Calculated properties

DFT (PBEsol) run on Sn₃Ge₄ (tin germanide) [C2/m] finished: enthalpy of formation = 0.04 eV per atom
optB88-vdW run on TiGa₃O₆ (titanium gallium oxide) [R3] (remark: doubtful: it includes the strain energy of another functional's geometry) finished: enthalpy of formation = -2.26 eV per atom